* tetragonal Hf2FeRh [P4/mmm]: r2SCAN real part ε1 of the complex permittivity for 633 nm light 0.95, ε″(633 nm) 21
* Pt3AuZn8 [I4/mmm]: r2SCAN real part ε1 of the complex permittivity for 633 nm light -21, ε″(633 nm) 14
* Ca2Zn3Al [Fmmm]: r2SCAN real part ε1 of the complex permittivity for 633 nm light -13, ε″(633 nm) 8.2
* CaAu2ZnAl2 [P-3m1]: r2SCAN real part ε1 of the complex permittivity for 633 nm light -2.0, ε″(633 nm) 24
* trigonal TbAl2Ge2 [P-3m1]: r2SCAN real part ε1 of the complex permittivity for 633 nm light 7.1, ε″(633 nm) 14
* tetragonal Pd5AlI2 [I4/mmm]: r2SCAN+rVV10 real part ε1 of the complex permittivity for 633 nm light 3.5, ε″(633 nm) 25
* hexagonal ThIr5 [P6/mmm]: r2SCAN real part ε1 of the complex permittivity for 633 nm light -14, ε″(633 nm) 21
* tetragonal RuSn4 [I4/mmm]: r2SCAN real part ε1 of the complex permittivity for 633 nm light 8.3, ε″(633 nm) 19
* tetragonal Au2Sn [I4/mmm]: r2SCAN real part ε1 of the complex permittivity for 633 nm light -14, ε″(633 nm) 22
* AgSeF6 [Fm-3m]: r2SCAN real part ε1 of the complex permittivity for 633 nm light -2.3, ε″(633 nm) 0.55
* tetragonal La2Bi2TeSe [P4mm]: r2SCAN+rVV10 real part ε1 of the complex permittivity for 633 nm light 5.5, ε″(633 nm) 4.3
* Y3PdCu2 [Cmmm]: r2SCAN real part ε1 of the complex permittivity for 633 nm light -3.5, ε″(633 nm) 7.3